DFT results

formula & system & functional & remark & In 1s binding energy shift in the initial-state approximation, relative to the In mean in the pristine film [eV] & change in the atom's initial-state In 1s binding energy on introducing the defect [eV] \\
\hline
amorphous In-Ga-Zn oxide (In:Ga:Zn = 3:1:1) & In atom (bonded to 5 O; 2.63 Å from the defect) at an O vacancy (charge +2; the missing O was bonded to 3 In and 1 Zn; nearest metals Zn at 2.1 Å, In at 2.3 Å, In at 2.4 Å, In at 2.6 Å and Ga at 3.8 Å) & r2SCAN & not checked against measurements; a learned potential made the glass; without the cell's charged background, about 0.2 eV higher per unit of positive charge; with the core hole its sign may differ & 0.43 & 0.51 \\